Calculated properties

clean Cu(111) surface, reaction HfCp(NMe2)3 → C11H22HfN3* + H* (by C-H scission; HfCp(NMe2)3 = (cyclopentadienyl)tris(dimethylamido)hafnium) at a full inhibitor layer of (dimethylamino)dimethyl(octyl)silane (bound by SiMe2(nOct)(NMe2) → SiC12H28N* + ½ H2; 1.3 per nm²), less one molecule per cell,, in-plane cell area 1.48 nm² | r2SCAN+rVV10 (remark: not checked against measurements) | ETS relative to the separated reactants -0.72 eV | energy barrier with respect to the adsorbed state 0.71 eV | ΔE‡ shift of the TS level by the inhibitor (inhibited − uninhibited, best site on each) -0.07 eV | ΔE_rxn (separated reactants → adsorbed products) -1.02 eV
clean Ru(0001) surface, reaction Ru(tmm)(CO)3 → C7H5O3Ru* + H* (by C-H scission; Ru(tmm)(CO)3 = tricarbonyl(trimethylenemethane)ruthenium) at a full inhibitor layer of CF3C2H4SH (bound by CF3C2H4SH → C3H4SF3* + ½ H2; 5.7 per nm²), in-plane cell area 1.57 nm² | rev-vdW-DF2//r2SCAN+rVV10 (remark: not checked against measurements; a surface atom is drawn up, over an unknown barrier; from a constrained structure, not a true saddle) | ETS relative to the separated reactants 7.48 eV | energy barrier with respect to the adsorbed state 7.71 eV | ΔE‡ shift of the TS level by the inhibitor (inhibited − uninhibited, best site on each) 10.51 eV